Crystal & Space group & Case & Theory & Bulk modulus B [GPa] & measured \\
\hline
VCrPt2 & P4/mmm & 1 + 1 superlattice & MACE-MPA-0 (machine-learned potential) & 191 & - \\
MoPt2Pd2 & C2/m & - & EAM (force field) & 215 & - \\
Al2S2Te & I41md & - & PET-OMat-S (machine-learned potential) & 25 & - \\
triclinic Co2ScTi4Y & P-1, no. 2 & superlattice period 2 + 2 & MACE-MPA-0 (machine-learned potential) & 84 & - \\
BaPt2Ag2Au & Cccm & - & DFT-PBEsol & 113 & - \\
monoclinic Ca2PtRhSi2 & P2_1/m, no. 11 & superlattice period 2 + 2 & PET-OMat-S (machine-learned potential) & 64 & - \\
NaCl-type indium monoselenide & - & - & DFT-HSE06 & 57 & bulk modulus = 51.2 GPa (rock-salt, high-pressure phase, equation of state extrapolated to zero pressure, powder XRD) \\
orthorhombic AsBaLi & Cmcm, no. 63 & - & PET-MAD-S 1.6 (machine-learned potential) & 29 & - \\